DFT results

| Compound | Space group | System | Method | Remark | Result |
|---|---|---|---|---|---|
| CK | I4_1/acd | P_C, 1 in 16 | N12 | doubtful: it includes the strain energy of another functional's geometry | ΔE_sub 0.8 eV |
| Mo2Ru5W | Fmm2 | - | PBEsol | - | θ_D^el 476.5 K |
| Al3Au7La2 | P2/m | - | vdW-DF-C09 | - | electronic DOS in a window of about ±0.4 eV centered on the Fermi energy 0.461 states/eV per atom |
| MoW3 | I4/mmm | (100) surface, 4.5 Å film | EAM (force field) | - | surface formation energy 2.4 J m⁻² |
| Rb4SeTe | R-3m | (11-20) surface, 8.7 Å film | N12-SX | - | calculated bandgap 2.2 eV |
| Pt3Si | I4/mcm | - | r2SCAN | - | mean atomic volume 15 A^3/atom |
| CHf2Ni | Cmcm | (110) surface, 13.1 Å film | HSE06 | - | electronic DOS in a window of about ±0.2 eV centered on the Fermi energy 0.397 states/eV per atom |
| BaCa3Pd | Pm-3m | - | v2-sregTM | - | electronic DOS in a window of about ±0.4 eV centered on the Fermi energy 0.905 states/eV per atom |
| CsNbSe3TeTl2 | Cm | - | PBEsol | - | ΔH_f -0.6 eV/atom |
| wurtzite-stannite Cu2HgSe4Si | - | Te_Hg, 1 in 4 | r2SCAN+D4 | - | calculated ε(lowest unoccupied) − ε(highest occupied) 0.000 eV |
| Cl4Cu2Zn | I-42m | (101) surface, 4.7 Å film | r2SCAN | - | surface formation energy 0.1 J m⁻² |
| Y2Co2Zn | Immm | - | PET-OMat-S (machine-learned potential) | - | compression modulus 87 GPa |
| Ba3NbTi2O9 | P-3m1 | neutral Nb-on-Ti antisite, 30-atom cell, from the pure elements | MS-PBEl | doubtful: it includes the strain energy of another functional's geometry | E_form 1.6 eV |
| WPt8 | I4/mmm | - | r2SCAN+SOC | doubtful: it includes the strain energy of another functional's geometry | ΔH_f -0.2 eV/atom |
| Cd2Hg2ZnS5 | I-4m2 | (100) surface, 6.1 Å film | HSEsol | - | calculated bandgap 2.2 eV |
| Ga8TeSe5S2 | Pm | neutral Te interstitial, 32-atom cell, from the pure elements | rVV10 | - | E_form 2.0 eV |